Calculated properties

At the harmonic transition-state theory on rev-vdW-DF2 level, the reaction Mo(N(CH3)2)2(NH2)* → Mo(HN(CH3)2)(N(CH3)2)(NH)* on Mo/N-terminated β-Mo2N(001) (remark: this method missed its lab check on barriers) shows a log10 of the forward rate constant in s⁻¹ (200 °C) of 2.1, a log10 of the forward rate constant in s⁻¹ (300 °C) of 4.0, a log10 of the forward rate constant in s⁻¹ (400 °C) of 5.3 and a log10 of the backward rate constant in s⁻¹ (300 °C) of 6.2.
According to ωB97M-V/SMD//B3LYP-D4 with no outer waters, the aqueous species CrF(OH)(H₂O)₄⁺ (octahedral, quartet) has a Wiberg bond order from Cr to F of 0.53, a Wiberg bond order from Cr to hydroxide of 0.67, a lowest Wiberg bond order from Cr to water of 0.24 and a highest Wiberg bond order from Cr to water of 0.31.
At the r2SCAN level, an In atom (bonded to 5 O; 2.92 Å from the defect) at interstitial H (charge +1; as a hydroxyl; nearest metals Ga at 2.4 Å, In at 2.5 Å, In at 2.7 Å, In at 2.9 Å and In at 3.0 Å) in amorphous InGaZnO4 (remark: not checked against measurements; a learned potential made the glass; without the cell's charged background, about 0.2 eV higher per unit of positive charge; with the core hole its sign may differ) shows an initial-state In 1s binding-energy shift (relative to its element's mean in the defect-free film) of 0.41 eV and an initial-state In 1s binding-energy shift (relative to the same atom without the defect) of 0.13 eV.
According to r2SCAN ΔSCF on r2SCAN+rVV10 geometries, a surface O atom (bonded to Al, and to Hf of the adsorbate; 2.1 Å above the adsorbate-free surface's top heavy atom) beside the adsorbed product of the step HfCl3* → HfCl2* + Cl* (earlier: HfCl4 dissociates at its bond to Cl) on clean (0001)-oriented α-Al₂O₃ surface (coverage 0.73 per nm²) (remark: its lab check passed, but had no case like this; the product may have lower forms) has a core-level O 1s binding energy (from the vacuum level of the adsorbate-free surface, calibrated to one measured line) of 535.63 eV, a core-level O 1s binding-energy shift (relative to the substrate's own line) of 0.29 eV, an initial-state part of the O 1s shift (relative to the substrate's own line) of 0.55 eV and a final-state (screening) part of the O 1s shift (relative to the substrate's own line) of -0.26 eV.
According to PBEsol on r2SCAN+rVV10 geometries, a slab model of the tetragonal Hf₀.₅Zr₀.₅O₂ (112) surface (P42/nmc, free-standing, 4 cation layers) (indexed on a 3.6 × 3.6 × 5.2 Å cell, Hf and Zr in alternate planes, bare) (remark: not checked against measurements; the film left that phase as it relaxed, and what it became depends on the search) has an excess energy per surface area (mean of both faces, relative to the crystal) of 1.331 J/m², an energy relative to the bulk monoclinic (P21/c) phase of 868.3 meV per cation and a magnitude of the difference between its faces' vacuum levels of 0.00 eV.
According to r2SCAN+rVV10, a surface Ir atom (bonded to O and 9 Ir, and to C of the adsorbate; 1.0 Å below the adsorbate-free surface's top heavy atom) beside intact adsorbed COS on Ir(111)-(2×2) with 0.25 ML of O in fcc sites (coverage 0.98 per nm²) (remark: at best metastable, as a reacted form is lower) has a bond length Ir-O of 2.07 Å, a shortest bond length Ir-Ir of 2.60 Å, a longest bond length Ir-Ir of 2.92 Å and a bond length Ir-C (to the adsorbate) of 2.11 Å.
At the PBE0-D3(BJ) level, the gas-phase reaction Sr(NEt2)2 → SrH(NEt2) + EtN=CHMe (remark: not checked against measurements; the saddle lies below the separated products) shows an activation enthalpy at 298 K (one step) of 94.0 kJ/mol and an activation entropy at 298 K and 1 bar (one step) of -10 J/(mol K).
According to r2SCAN ΔSCF on r2SCAN+rVV10 geometries, a surface Hf atom (bonded to H and 6 O; 1.3 Å below the adsorbate-free surface's top heavy atom) beside reacted SiH3(NiPr2) (split into C6H16NSi (on O) and H (on Hf)) on clean monoclinic HfO₂(-111) surface (coverage 0.76 per nm²) (remark: its lab check passed, but had no case like this; its calibration, in a metal, may not carry over; other products may be lower; less sure for a transition metal in a compound) has a core-level Hf 4f7/2 binding energy (from the vacuum level of the adsorbate-free surface, calibrated to one measured line) of 21.30 eV.
According to LAK, β′-AgZn [Pm-3m] (remark: not checked against measurements) has a product ρλ of resistivity and mean free path (constant mean free path) of 8.22 ×10⁻¹⁶ Ω m².
According to DLPNO-CCSD(T)/CBS//B3LYP-D4 plus ωB97M-V/SMD solvation with no outer waters and a literature proton hydration energy, the formation of [MoO₂(C₄H₃O₆)(OH)(H₂O)]²⁻(aq) and H⁺(aq) from [MoO₂(C₄H₄O₆)(OH)(H₂O)]⁻(aq) (ligand, in any protonation state: L-tartrate) (remark: the same calculation in ωB97M-V/SMD missed its lab check; the method's mean absolute error on like measurements is 4.4 log units) has a pKa at 25 °C of 4.4.
According to RPBE, interstitial Al in Ru2Al3 [I4/mmm] (remark: the same calculation in r2SCAN missed its lab check on diffusion in compounds; a lower path may exist; uses lower magnetic states in which it wasn't relaxed) has a migration barrier (along c) of 1.74 eV and an activation energy of diffusion, formation plus migration (along c, stoichiometric crystal at 300 °C) of 6.57 eV.
According to r2SCAN+rVV10 on rescaled PBEsol geometries, a large two-dimensional adatom island on the (111) face of Cu [Fm-3m] (unreconstructed, Wulff shape at 0 K from the A step (close-packed, with a square microfacet), the B step (close-packed, with a triangular microfacet) and the open step along [11-2]) (remark: this method missed its lab check) has a ratio of the island's greatest width to its least of 1.14, a share of the island's perimeter (taken by the A step) of 43 %, a share of the island's perimeter (taken by the B step) of 51 % and a share of the island's perimeter (taken by the open step along [11-2]) of 6 %.
According to LAK on r2SCAN geometries, an In atom (bonded to 5 O at 2.06 to 2.32 Å) in amorphous In-Ga-Zn oxide (In:Ga:Zn = 1:3:2) (defect-free, quenched sample 1) (remark: such values missed their lab check, which had only other elements; a learned potential made the glass) has a quadrupole coupling C_Q of ¹¹⁵In of 397 MHz.
At the r2SCAN level, a free-standing (100) nanofilm (thickness 0.68 nm) of Mo₃Al [Pm-3n] (5 atomic layers, both faces Al/Mo-terminated) (remark: this method missed its lab check on elements' work functions; magnetic here, unlike the bulk, perhaps spuriously) shows a work function of 4.65 eV.
At the HSE06 + transition-state theory with a kT/h prefactor level, near-interfacial V_O in an amorphous La₂O₃/SiO₂ bilayer, both layers amorphous (1.8 Å into the amorphous La2O3 from interface 1, total charge 0, reaction: the O vacancy + H2 → 2 H on its cations) (remark: one path at one site in one model; the products have a lower arrangement; a lower spin state wasn't relaxed; not checked against measurements) shows a log10 of the zero-point-corrected reverse rate per second (at 125 °C) of -22.5 and a log10 of the zero-point-corrected reverse rate per second (at 400 °C) of -7.8.
According to r2SCAN ΔSCF on r2SCAN+rVV10 geometries, a C atom (in C10H31N5Ta, which has no bond to the surface; bonded to 3 H and N; one of 10 alike) of reacted Ta(NMe2)5 (turned into C10H31N5Ta (with H from the slab, with no bond to the surface)) on Ru(0001) fully covered with fcc-site H (coverage 0.99 per nm²) (remark: not checked against measurements; other products may be lower) has an initial-state part of the C 1s shift (relative to C bonded to 3 H and N in gaseous Ta(NMe2)5, after adding the adsorbate-free surface's work function) of 2.37 eV.
According to scalar-relativistic PBE0, the Tc–Ag pair (neutral atoms, isolated) (lowest electronic state found, relative to the separate atoms) (remark: not checked against measurements) has an interaction energy (0.35 Å apart) of 8091.0 eV, an interaction energy (0.4 Å apart) of 5550.1 eV, an interaction energy (0.45 Å apart) of 3945.2 eV, an interaction energy (0.5 Å apart) of 2903.6 eV, an interaction energy (0.6 Å apart) of 1661.8 eV and an interaction energy (0.7 Å apart) of 970.0 eV.
According to DD-RSH-CAM, interstitial C in alpha-quartz GeO2 [P3121] has a distance from the C atom to its nearest neighbour, O (charge +4) of 1.25 Å, a distance from the C atom to its nearest neighbour, O (charge +2) of 1.09 Å and a distance from the C atom to its nearest neighbour, O (charge 0) of 1.18 Å.
According to scalar-relativistic LDA, the Ar–Hf pair (neutral atoms, isolated) (lowest electronic state found, relative to the separate atoms) (remark: not checked against measurements; lacks spin-orbit coupling, which matters here) has an interaction energy (2.8 Å apart) of 0.003 eV, an interaction energy (3 Å apart) of -0.030 eV, an interaction energy (3.25 Å apart) of -0.037 eV and an interaction energy (3.5 Å apart) of -0.054 eV.
At the r2SCAN level, an O atom (bonded to 1 In and 3 Zn; 3.09 Å from the defect) at an O vacancy (charge 0; the missing O was bonded to 1 Ga and 3 Zn; nearest metals Zn at 1.4 Å, Zn at 1.6 Å, Zn at 2.0 Å, Ga at 2.5 Å and Zn at 2.9 Å) in a-In–Ga–Zn–O with cation ratio In:Ga:Zn = 1:3:6 (remark: such values missed their lab check; a learned potential made the glass) shows a quadrupole coupling C_Q of ¹⁷O of 2.02 MHz and a field-gradient asymmetry η of 0.82.
At the HISS level, defect complex of an oxygen vacancy and an added hydrogen atom near the a-SiO₂/a-InGaZnO₄ heterointerface (model 2) (0.5 Å into the amorphous InGaZnO4 from interface 2) (remark: one site in one model; the defect moves or rebonds away from this site; a lower structure may be missing; the passivant doesn't stay bonded at the defect; includes a wider rearrangement of the stack; not checked against measurements) shows a binding energy (positive if bound) relative to a free H atom (Fermi level at the VBM of amorphous InGaZnO4) of 5.52 eV and a binding energy (positive if bound) relative to a free H atom (Fermi level at mid-gap of amorphous InGaZnO4) of 3.74 eV.
At the HSE06 on r2SCAN+rVV10 geometries level, GaN with 8.33% cation-site Gd doping in the layered-hexagonal (h-BN-type) phase, layers held planar (clamped to the wurtzite phase's (0001) plane at -2% biaxial strain, one quasi-random Ga44Gd4N48 cell) (remark: not checked against measurements) shows an energy relative to the wurtzite film of 575.9 meV per formula unit.
According to PBEsol, the polar Pca2₁ phase of ZrO₂ with 18.8 cat.% Sm and compensating vacancies on 4.69% of O sites (stress-free, one quasi-random Zr26Sm6O61 cell) (remark: not checked against measurements; the polar phase is strongly distorted; 4f levels left out) has a computed band gap (counting any defect levels) of 3.5 eV.
At the r2SCAN+rVV10//rev-vdW-DF2 level, adsorbed NHCHCHN on Al/Ni-terminated NiAl(110) (remark: the same calculation in rev-vdW-DF2 missed its lab check) shows a formation energy (against NH3(g), CH4(g) and H2(g)) of 2.92 eV.